Task: estimate the r2SCAN result for an ordered alloy with silicon at a site fraction x = 1/8 on the nitrogen sublattice of aluminium nitride (space group P6_3mc) (wurtzite, charge-neutral Al8N7Si supercell, space group P3m1, (10-10)[-12-10] shear, other stress components relaxed).
Answer: separation of the aluminum–nitrogen neighbours most extended by the load when sheared to 28.9% strain 2.131 Å